Calculations on CaInGe (P63/mmc) with GAM yield a ΔHf of -0.09 eV atom⁻¹. Calculations on La4Se3O (Pm-3m) with DFT (LDA) yield a ΔHf of -2.08 eV atom⁻¹. Calculations on ordered In0.75Al0.25As0.5Sb0.5 (Pmm2) with r2SCAN+SOC yield a volume per atom of 30.2 Å³ per atom. With DFT (r2SCAN), we obtain for Li2AgPS4 (I-42m) a directionally averaged hole effective mass (harmonic mean) of 1.055 mₑ.